DFT results

Formula; System; Theory; Remark; HOMO energy relative to the polar Pca2_1 phase, anion-aligned [eV]; Anion-aligned conduction band edge, with the polar Pca21 phase's conduction band edge as zero [eV]
tetragonal (P42/nmc) Hf0.5Zr0.5O2 co-doped with 12.5 at.% La and 12.5 at.% Ta (cation basis); fully relaxed Hf12Zr12La4Ta4O64 supercell, one special quasi-random structure; HSE06 on r2SCAN+rVV10 geometries; "not checked against measurements; the polar phase is strongly distorted; the tetragonal cell is distorted, and is tetragonal only on average"; 0.03; -0.01